DFT results

compound, system, theory, remark, result
amorphous InGaZnO₄ quenched at 3 K/ps, "Zn atom (neighbours O at 1.84, 1.88 and 2.01 Å; nearest metal Ga at 3.13 Å; 2.01 Å from the defect) at an O vacancy (charge +1; the missing O was bonded to 1 In, 1 Ga and 1 Zn; nearest metals In at 2.0 Å, Zn at 2.0 Å, Ga at 2.6 Å, Ga at 3.2 Å and In at 3.8 Å)", LAK on r2SCAN geometries, a learned potential made the glass; it may ionize in a larger cell; this form is never the stable one in HSE06, s contribution to the local spin moment in the PAW sphere 0.007 electrons; on-site p spin magnetisation within the PAW radius 0.011 electrons; on-site d spin population (PAW sphere) 0.009 electrons
amorphous Ga-Zn oxide (Ga:Zn = 1:1), "O atom (neighbours Ga at 1.78 Å (which has 3 O), Ga at 1.82 Å (4 O); 2.78 Å from the defect) at an O vacancy holding two H (charge +1; as H2; the missing O was bonded to 2 Ga and 2 Zn; nearest metals Ga at 1.9 Å, Zn at 2.4 Å, Zn at 3.0 Å, Zn at 3.0 Å and Ga at 3.1 Å)", HSE06 on r2SCAN geometries, a learned potential made the glass; this form is never the stable one in HSE06, s contribution to the local spin moment in the PAW sphere 0.006 electrons; on-site p spin magnetisation within the PAW radius 0.046 electrons